wurtzite polymorph of Zn0.67Mg0.33O with Se substituting for 8.33 of every 100 anions, stress-free, one quasi-random Zn32Mg16O44Se4 cell, single domain; r²SCAN+rVV10; clamped-ion contribution to the piezoelectric constant e33: -0.46 C/m²; e33^int: 1.84 C/m²; unrelaxed-ion elastic constant C33: 277 GPa
entrance-channel complex for NH3(g) + Si(O)(OSiH3)2(g) → Si(OH)(NH2)(OSiH3)2(g), singlet; second reactant: a molecular model of a silanone, which is an Si=O; surface modeled: silica; ωB97X-D3(BJ); d(H–N) for the bond broken by the reaction: 1.02 angstrom; Mayer bond order of the H–N bond broken in the reaction: 0.96; H-O bond distance (bond that forms during the reaction): 2.97 angstrom; H-O MBO (bond formed on reaction): 0.00; Si-N bond distance (bond that forms during the reaction): 1.93 angstrom; Si-N MBO (bond formed on reaction): 0.67
amorphous multicomponent oxide with In, Ga and Zn cations in a mole ratio of 2:1:1, O atom (bonded to 1 In and 2 Ga; 3.49 Å from the defect) at an O vacancy (charge +2; the missing O was bonded to 1 In and 2 Ga; nearest metals In at 2.1 Å, Ga at 2.6 Å, Ga at 2.7 Å, Zn at 3.2 Å and In at 3.3 Å); LAK on r²SCAN geometries (remark: such values missed their lab check; a learned potential made the glass); ¹⁷O QCC (C_Q): 4.10 MHz
theta-Al2O3, F-vacancy pair (F_O–V_O), in its lowest form at each charge; hybrid DFT (HSE06) (remark: not checked against measurements); ΔE_form at ε_vol = -1.5% (hydrostatic), q = -1, EF at VBM: 50 meV; ΔE_form at ε_vol = +1.5% (hydrostatic), q = -1, EF at VBM: -63 meV; E_form(ε_biax = -2%) − E_form(ε_biax = 0), (001) plane, q = -1, EF = EV: 184 meV; E_form(ε_biax = +2%) − E_form(ε_biax = 0), (001) plane, q = -1, EF = EV: -286 meV; formation energy change ΔE_form at the VBM for defect charge -1 (uniaxial stress ∥ [100], -1% strain): 14 meV; formation energy change ΔE_form at the VBM for defect charge -1 (uniaxial stress ∥ [100], +1% strain): -24 meV
pristine (111) facet of Pt, ordered monolayer of the thiol C12H10S (R-SH → RS* + ½ H2, R = biphenyl-4-yl); r²SCAN+rVV10 on rev-vdW-DF2 geometries (remark: not checked against measurements; a small difference, which magnifies errors); energy change per molecule added on taking the packing density from 3.75 to 4.28 per nm² (negative if energy is released): -1.1 eV; energy change per molecule added on taking the packing density from 4.28 to 5.00 per nm² (negative if energy is released): -0.1 eV
the reaction Ni(dmap)2(g) + 2 SiH3CH3(g) → NiSi2(s) + 2 CH3CHCHN(CH3)CH3(g) + 2 CO(g) + 7 H2(g), dmap: 1-dimethylamino-2-propoxide; optB88-vdW//rev-vdW-DF2 (remark: this method missed its lab check, putting depositions too far uphill); electronic reaction energy ΔEr: 4.03 eV; Gibbs free energy of reaction at 200 °C and 1 bar partial pressure of each gas: -2.40 eV; Gibbs free energy of reaction at 300 °C and 1 bar partial pressure of each gas: -3.51 eV; Gibbs free energy of reaction at 400 °C and 1 bar partial pressure of each gas: -4.64 eV
dissociative ionization of gaseous Al(SiH3)Cl2 to AlCl2⁺ + SiH3 + 2e⁻ by electron impact; CCSD(T)//ωB97X-D3(BJ) (remark: not checked against measurements); Eth (thermochemical, 0 K): 10.86 eV
molecular O2 at an interstitial site in a-InGaZnO4 generated with a cooling rate of 270 K/ps, at a site beside a void where it rests at charge 0 as a triplet O2 molecule, with O bonded to In at 2.60 Å, and O bonded to Zn at 2.37 Å, Fermi level at the conduction band minimum, against O2 gas; hybrid DFT (HSE06) (remark: a learned potential made the glass; not checked against measurements, and a related check on crystals missed; without dispersion; one site in one model); formation energy at charge 0: 1.43 eV; formation energy at charge -1: 0.39 eV; formation energy at charge -2: -0.19 eV
amorphous In-Ga-Zn oxide (In:Ga:Zn = 1:1:2), Ga atom (neighbours O at 1.83, 1.84 and 1.97 Å; H at 1.61 Å; nearest metal Zn at 2.93 Å; 1.61 Å from the defect) at an O vacancy holding one H (charge 0; as H on metal; the missing O was bonded to 1 In, 1 Ga and 2 Zn; nearest metals Ga at 1.8 Å, Zn at 2.3 Å, In at 2.5 Å, Zn at 2.5 Å and Ga at 3.4 Å); HSE06 on r²SCAN geometries (remark: not checked against measurements; a learned potential made the glass; this method's Ga and In couplings were 30 to 70% too small in two measured radicals; the isotropic part lacks core polarization; this form is never the stable one in HSE06); ⁶⁹Ga isotropic HFC constant: 352 MHz; ⁶⁹Ga principal HFCC (smallest in magnitude): 335 MHz; ⁶⁹Ga hyperfine tensor eigenvalue of second-largest magnitude: 336 MHz; largest-magnitude principal value of the ⁶⁹Ga hyperfine tensor: 385 MHz
gas-phase reaction BMe2(iPr) → BHMe2 + propene; transition-state theory on CCSD(T)//PBE0-D3(BJ) (remark: not checked against measurements); log10 k∞ (s⁻¹) at 200 °C: -3.3; log10 k∞ (s⁻¹) at 300 °C: -0.6; log10 k∞ (s⁻¹) at 400 °C: 1.4
gaseous Rh(CO), name: carbonylrhodium; binary-encounter-Bethe (BEB) theory on Hartree-Fock orbitals with an ωB97M-V threshold (remark: not checked against measurements; Hartree-Fock's electronic state may differ from DFT's); Maxwellian EII rate coefficient at kT_e = 2 eV: 4.3e-16 m³/s; Maxwellian EII rate coefficient at kT_e = 3 eV: 2.7e-15 m³/s; Maxwellian EII rate coefficient at kT_e = 5 eV: 1.4e-14 m³/s; Maxwellian EII rate coefficient at kT_e = 10 eV: 6.4e-14 m³/s
fcc Al, F in an interstitial position, in the lowest form on its migration path; RPBE (remark: the same calculation in PBEsol missed its lab check); defect relaxation volume: 14.9 Å³
ZrB2 (P6/mmm, no. 191), substitutional Cu on the Zr site, rich limits set by the pure elements or spontaneous vacancies, ignoring other compounds; RPBE on r²SCAN geometries (remark: not checked against measurements; may not be converged with the cell's size); solution energy of Cu under Zr-rich conditions, relative to bulk Cu: 4.70 eV; solution energy of Cu under B-rich conditions, relative to bulk Cu: 1.71 eV
wurtzite-type Al0.83Sc0.17N with lutetium substituted on 16.7% of the cation sites, stress-free, one quasi-random Al32Sc8Lu8N48 cell, single domain; DFT (r2SCAN) (remark: not checked against measurements); C11: 293 GPa; C12: 142 GPa; C13: 127 GPa; C33: 225 GPa; C44: 96 GPa
w-AlN, substitutional Y on the Al site, charge 0, atom: N with 4 Al at 1.92 to 1.95 Å and 1 Y at 2.92 Å, 2.9 Å from the defect; HSE06 ΔSCF on r²SCAN geometries (remark: such values missed their lab check); EB(N 1s) − EB(N 1s, perfect crystal): 0.32 eV
RuO3(OH)_ads on ruthenium (10-15); rev-vdW-DF2; net QTAIM charge on the adsorbate: -1.91 e; work function change upon adsorption at one adsorbate per 1.35 nm²: 0.31 eV; highest harmonic vibrational frequency of the adsorbate: 3519 cm-1
the aqueous cleavage of the Si-Ge bond of SiH2F-GeH3 (a cluster model of SiGe) by F⁻, 3 further explicit waters, etchant at 1 mol/L, associative path; PBE0-D3(BJ)/SMD//B3LYP-D4 (remark: this method missed its lab check); ΔG of the product complex vs. separated reactants (25 °C): -70.7 kJ mol⁻¹
beta-Si3N4, B-P pair (B_Si–P_Si), charge +1, spin 1/2, about C1 symmetry, nucleus: Si with 4 N at 1.72 to 1.77 Å, 3.25 Å from the atom with the most spin; PBEsol on HSE06 geometries (remark: the isotropic part lacks core polarization); ²⁹Si isotropic hyperfine coupling constant: 4.73 MHz; ²⁹Si dipolar hyperfine coupling T (A∥ = a_iso + 2T): -0.34 MHz
reaction Ir(EtCp)(chd)* → Ir(cyclo[CH2CHCHCHCHCH])(EtCp)* + H* on Ir(211), chd: 1,3-cyclohexadiene; RPBE//rev-vdW-DF2 (remark: this method puts whole depositions too far uphill); reaction energy E_rxn, non-interacting separate adsorbates: -1.23 eV
dication [Ru(H2NSO3)(H2O)5]²⁺ in water, octahedral, doublet, ligand bound by 1 amide N; ligand, in any protonation state: sulfamate; B3LYP-D4/C-PCM with no outer waters; d(O–H) of the most positively charged hydrogen: 0.975 angstrom; ZPE: 454.2 kJ mol⁻¹; coordination number of the Ru center: 6
Au (Fm-3m, no. 225), free-standing (100) nanofilm (thickness 1.86 nm), 9 atomic layers, 300 K, current along [001]; PBEsol + non-self-consistent spin-orbit coupling on rescaled r²SCAN geometries (remark: not checked against measurements); ballistic conductance per unit width G/W: 19.5 G₀/nm; ballistic conductance per unit cross-sectional area: 0.821 ×10¹⁵ S/m²; ballistic conductance per unit area normalised by its bulk value: 0.929; electrical conductivity normalized to the bulk value for the same constant relaxation time: 0.884
the gas-phase reaction MoH6 → MoH5 + H; a collision-limit estimate on PBE0-D3(BJ) (remark: not checked against measurements); maximum possible log10 k∞ at 200 °C, k∞ in s⁻¹: -10.0; maximum possible log10 k∞ at 300 °C, k∞ in s⁻¹: -5.2; maximum possible log10 k∞ at 400 °C, k∞ in s⁻¹: -1.8
noncentrosymmetric orthorhombic Pca2₁ polymorph of HfO2, (101) film at -1% biaxial strain; r²SCAN+rVV10; mean Born dynamical charge of Hf: 5.20 e; mean Born dynamical charge of O: -2.60 e
α-cristobalite SiO2(101) slab terminated by 4.9 single Si–OH groups per nm² of surface, etch step (*O)2Si(OH)2 + HF(g) → (*O)SiF(OH)2 + *OH (HF breaking the Si-O back bond; once the site has reacted with 1 H2O), 1.63 nm² cell; transition-state theory on rev-vdW-DF2//r²SCAN+rVV10 (remark: r2SCAN+rVV10 missed its lab check on barriers); base-10 logarithm of the reaction rate in s⁻¹ per unoccupied site, starting from the gaseous reactant at 1 Torr and 25 °C: -10.1; base-10 logarithm of the reaction rate in s⁻¹ per unoccupied site, starting from the gaseous reactant at 1 Torr and 250 °C: -5.1; base-10 logarithm of the reaction rate in s⁻¹ per unoccupied site, starting from the gaseous reactant at 1 Torr and 600 °C: -2.4; log10(k/s⁻¹) for barrier crossing from the adsorbed state at 25 °C: -10.0; log10(k/s⁻¹) for barrier crossing from the adsorbed state at 250 °C: -0.7; log10(k/s⁻¹) for barrier crossing from the adsorbed state at 600 °C: 4.2
C2H5 adlayer on the Al-terminated Al3Ta(110) surface, 1.4 nm² cell; rev-vdW-DF2 (remark: not checked against measurements); average formation energy per adsorbate at a coverage of 0.7 nm⁻², relative to gas-phase CH4 and H2: 1.00 eV; average formation energy per adsorbate at a coverage of 2.2 nm⁻², relative to gas-phase CH4 and H2: 1.03 eV; average formation energy per adsorbate at a coverage of 2.9 nm⁻², relative to gas-phase CH4 and H2: 1.04 eV; average formation energy per adsorbate at a coverage of 4.3 nm⁻², relative to gas-phase CH4 and H2: 1.06 eV; average formation energy per adsorbate at a coverage of 5.0 nm⁻², relative to gas-phase CH4 and H2: 1.11 eV; average formation energy per adsorbate at a coverage of 5.7 nm⁻², relative to gas-phase CH4 and H2: 1.19 eV
cubic diamond (C), Al–vacancy pair (Al_C–V_C), in its lowest form at each charge; hybrid DFT (HSE06); ε(0/-1) − E_VBM at ΔV/V = -1.5% (hydrostatic): 1.346 eV; ε(0/-1) − E_VBM at ΔV/V = +1.5% (hydrostatic): 1.352 eV; defect level (0/-1) above Ev with -2% biaxial strain in the (001) plane, in the energetically preferred orientation: 1.333 eV; defect level (0/-1) above Ev with +2% biaxial strain in the (001) plane, in the energetically preferred orientation: 1.221 eV; Fermi level above EV at which the stable charge state changes between 0 and -1, for the lowest-energy defect orientation at -1% strain under uniaxial stress along [110]: 1.277 eV; Fermi level above EV at which the stable charge state changes between 0 and -1, for the lowest-energy defect orientation at +1% strain under uniaxial stress along [110]: 1.308 eV
bcc Nb, vacancy-assisted diffusion of substitutional Mn on Nb sites, path: the lowest for long-range travel; DFT (r2SCAN) (remark: an unconfirmed saddle); migration barrier: 0.75 eV
gas-phase dissociative electron attachment e⁻ + CuH(acac) → CuH + acac⁻, acac: acetylacetonato; ωB97M-V//ωB97X-D3(BJ) (remark: not checked against measurements); Eth (thermochemical, 0 K): -0.20 eV
amorphous Ga-Zn mixed oxide with a molar Ga-to-Zn ratio of 1:1, Ga atom (neighbours O at 1.84, 1.85 and 1.87 Å; nearest metal Zn at 2.58 Å; 1.48 Å from the defect) with the most spin in its sphere at an O vacancy (charge +1; the missing O was bonded to 2 Ga and 1 Zn; nearest metals Ga at 1.5 Å, Ga at 2.0 Å, Zn at 2.1 Å, Ga at 3.3 Å and Ga at 3.4 Å); LAK on r²SCAN geometries (remark: a learned potential made the glass; this form is never the stable one in HSE06); atomic s spin population ρs in the PAW sphere: 0.077 electrons; p-orbital spin population in the atom's PAW sphere: 0.113 electrons; on-site d spin population (PAW sphere): 0.014 electrons
gas-phase reaction TaF4(OiPr) → TaF4 + OiPr; a collision-limit estimate on PBE0-D3(BJ) (remark: not checked against measurements); maximum possible log10 k∞ at 200 °C, k∞ in s⁻¹: -29.5; maximum possible log10 k∞ at 300 °C, k∞ in s⁻¹: -21.0; maximum possible log10 k∞ at 400 °C, k∞ in s⁻¹: -15.1
rutile GeO2, F-vacancy pair (F_O–V_Ge), charge -3; DFT (r2SCAN) (remark: such values missed their lab check); initial-state ΔBE(O 1s) vs. defect-free crystal (single atom at r = 2.0 Å from defect center): -2.50 eV; initial-state ΔBE(Ge 2p) vs. defect-free crystal (single atom at r = 2.2 Å from defect center): -0.93 eV; O 1s binding-energy shift from the defect-free crystal in the initial-state approximation (average of 2 atoms 2.2 Å from the defect center): -2.42 eV; initial-state ΔBE(O 1s) vs. defect-free crystal (single atom at r = 2.4 Å from defect center): -2.81 eV; initial-state ΔBE(Ge 2p) vs. defect-free crystal (single atom at r = 2.6 Å from defect center): -0.49 eV; initial-state O 1s core-level binding energy shift relative to the pristine crystal, averaged over 2 atoms at 2.9 Å from the defect center (lower value of 2 inequivalent site types at that distance): -0.80 eV
alpha-GaN, substitutional La on the Ga site, neutral; r²SCAN + T-matrix (remark: not checked against measurements); phonon-scattering resonance frequency f_res: 2.5 THz